Computed values

According to GGA-PBEsol, MgPd2As (Fm-3m) has a stiffness matrix element C44 of 48.40 GPa, a Voigt-Reuss-Hill Poisson ratio ν_VRH of 0.396, an aggregate compressional wave velocity VP of 4.457 km/s, a vt (polycrystal) of 1.847 km/s and a Debye temperature (elastic) of 250.1 K. At the SevenNet-0 (machine-learned potential) level, hexagonal Mg-La-Sn compound MgLaSn (P6₃/mmc) shows a stiffness matrix element C44 of 17.91 GPa, a Voigt-Reuss-Hill Poisson ratio ν_VRH of 0.344, an aggregate compressional wave velocity VP of 3.506 km/s, a vt (polycrystal) of 1.709 km/s and a Debye temperature (elastic) of 186.8 K. According to PET-OMat-S (machine-learned potential), tetragonal Ba-Sr-In compound BaSr₂In (I4/mmm) has a stiffness matrix element C44 of 10.39 GPa, a Voigt-Reuss-Hill Poisson ratio ν_VRH of 0.253, an aggregate compressional wave velocity VP of 2.481 km/s, a vt (polycrystal) of 1.426 km/s and a Debye temperature (elastic) of 130.5 K. At the SevenNet-l3i5 (machine-learned potential) level, tetragonal Ta-Ir-Rh-Zn compound TaIrRhZn (I-4m2) shows a stiffness matrix element C44 of 87.94 GPa, a Voigt-Reuss-Hill Poisson ratio ν_VRH of 0.374, an aggregate compressional wave velocity VP of 4.589 km/s, a vt (polycrystal) of 2.058 km/s and a Debye temperature (elastic) of 279.5 K. According to LDA, cubic Mg-Hf-Pt-Zn compound MgHfPtZn (F-43m) has a stiffness matrix element C44 of 98.15 GPa, a Voigt-Reuss-Hill Poisson ratio ν_VRH of 0.324, an aggregate compressional wave velocity VP of 4.487 km/s, a vt (polycrystal) of 2.291 km/s and a Debye temperature (elastic) of 303.1 K. At the WC level, cubic CsRbHgTe (cesium rubidium mercury telluride) (F-43m) shows a stiffness matrix element C44 of 10.87 GPa, a Voigt-Reuss-Hill Poisson ratio ν_VRH of 0.280, an aggregate compressional wave velocity VP of 2.078 km/s, a vt (polycrystal) of 1.149 km/s, a Debye temperature (elastic) of 111.2 K and a median of the energy distribution of optical transitions of 2.862 eV. At the HSE level, HfTiMoPd (F-43m) shows a stiffness matrix element C44 of 66.56 GPa, a Voigt-Reuss-Hill Poisson ratio ν_VRH of 0.305, an aggregate compressional wave velocity VP of 5.124 km/s, a vt (polycrystal) of 2.712 km/s and a Debye temperature (elastic) of 353.9 K. According to PET-OMat-S (machine-learned potential), rhombohedral Ba₂PI (R-3m) has a stiffness matrix element C44 of 13.18 GPa, a Voigt-Reuss-Hill Poisson ratio ν_VRH of 0.269, an aggregate compressional wave velocity VP of 3.070 km/s, a vt (polycrystal) of 1.726 km/s and a Debye temperature (elastic) of 165.2 K. At the MACE-MPA-0 (machine-learned potential) level, tetragonal PbHg₃S₄ (lead mercury sulfide) (I-42m) shows a stiffness matrix element C44 of 0.83 GPa, a Voigt-Reuss-Hill Poisson ratio ν_VRH of 0.466, an aggregate compressional wave velocity VP of 2.519 km/s, a vt (polycrystal) of 0.637 km/s and a Debye temperature (elastic) of 70.32 K. At the LDA level, Hg3ZnSe4 (I-42m) shows a stiffness matrix element C44 of 26.44 GPa, a Voigt-Reuss-Hill Poisson ratio ν_VRH of 0.364, an aggregate compressional wave velocity VP of 3.302 km/s, a vt (polycrystal) of 1.526 km/s and a Debye temperature (elastic) of 171.9 K. According to PET-OMat-S+D3(BJ) (machine-learned potential), Al2PAs (R3m) has a stiffness matrix element C44 of 37.54 GPa, a Voigt-Reuss-Hill Poisson ratio ν_VRH of 0.278, a Vickers hardness (empirical model) of 6.415 GPa, an aggregate compressional wave velocity VP of 6.680 km/s, a vt (polycrystal) of 3.707 km/s and a Debye temperature (elastic) of 442.3 K. According to MACE-MPA-0 (machine-learned potential), TiNiGe (P-62m) has a stiffness matrix element C44 of 105.8 GPa, a Voigt-Reuss-Hill Poisson ratio ν_VRH of 0.295, an aggregate compressional wave velocity VP of 6.049 km/s, a vt (polycrystal) of 3.259 km/s and a Debye temperature (elastic) of 449.7 K. According to MACE-MPA-0 (machine-learned potential), tetragonal CsMg₄P₃ (cesium magnesium phosphide) (P4/mmm) has a stiffness matrix element C44 of 15.30 GPa, a Voigt-Reuss-Hill Poisson ratio ν_VRH of 0.188, an aggregate compressional wave velocity VP of 4.556 km/s, a vt (polycrystal) of 2.823 km/s and a Debye temperature (elastic) of 316.4 K. At the PET-OMAD-S (machine-learned potential) level, tetragonal Ti₂N₂O (I4/mmm) shows a stiffness matrix element C44 of 21.01 GPa and a Voigt-Reuss-Hill Poisson ratio ν_VRH of 0.389. At the PET-MAD-S 1.6 (machine-learned potential) level, BaMgGa2Al (I-4m2) shows a stiffness matrix element C44 of 47.36 GPa, a Voigt-Reuss-Hill Poisson ratio ν_VRH of 0.186, an aggregate compressional wave velocity VP of 4.499 km/s, a vt (polycrystal) of 2.793 km/s and a Debye temperature (elastic) of 318.5 K. At the PET-OMAD-S+D3(BJ) (machine-learned potential) level, trigonal HgCd₅S₄Se₂ (P3m1) shows a stiffness matrix element C44 of 11.91 GPa, a Voigt-Reuss-Hill Poisson ratio ν_VRH of 0.394, an aggregate compressional wave velocity VP of 3.727 km/s, a vt (polycrystal) of 1.560 km/s and a Debye temperature (elastic) of 179.3 K.